DFT-PBE run on CaZn3Cu2 in Cmmm (remark: doubtful: it includes the strain energy of another functional's geometry) finished: CaCu5–CaZn5 mixing energy (P6/mmm endmembers as reference) = -30.55 meV atom⁻¹